{"formula": "HgZn2S3", "sg": "P3m1", "case": "(11-20) surface, 7.8 Å film", "xc": "HISS", "valence band maximum below the vacuum level [eV]": 6.88}
{"formula": "ordered HfS₁.₂Te₀.₈", "sg": "#156", "xc": "rev-vdW-DF2", "remark": "doubtful: the average over energy may be far from the value at the Fermi level itself, and can even change the other way", "near-Fermi-level density of states (DOS, window half-width ≈ 0.4 eV) [states/eV per atom]": 0.281}
{"formula": "LuFrSe₂(11-20) slab", "sg": "#166", "case": "10.3 Å film", "xc": "mBEEF", "CBM depth below vacuum [eV]": 1.97}
{"formula": "Cd₂RaP₂(11-20) slab", "sg": "#164", "case": "4.4 Å film", "xc": "PET-MAD-S 1.6 (machine-learned potential)", "surface energy γ [J/m²]": 0.60}
{"formula": "ordered FeGa₀.₂Al₀.₈(110) slab", "sg": "#123", "case": "6.0 Å film", "xc": "DFT-r2SCAN", "net spin moment [Bohr magnetons per atom]": 1.26}
{"formula": "Pd₂Cr₂C", "case": "slab model of the (10-11) surface, about 7 Å thick (on the ordered crystal's own axes), with Fe for the outermost Cr", "xc": "DFT-r2SCAN", "near-Fermi-level density of states (DOS, window half-width ≈ 0.2 eV) [states/eV per atom]": 0.693, "spin polarization near EF [%]": 21.51, "largest on-site spin moment [Bohr magnetons]": 2.723}
{"formula": "NiSrSiN(100) slab", "sg": "#129", "case": "3.7 Å film", "xc": "DFT-HSE06", "remark": "doubtful", "CBM depth below vacuum [eV]": 2.32}
{"formula": "MnCrV₃(001) slab", "sg": "#63", "case": "8.1 Å film", "xc": "DFT (LDA)", "near-Fermi-level density of states (DOS, window half-width ≈ 0.2 eV) [states/eV per atom]": 0.949}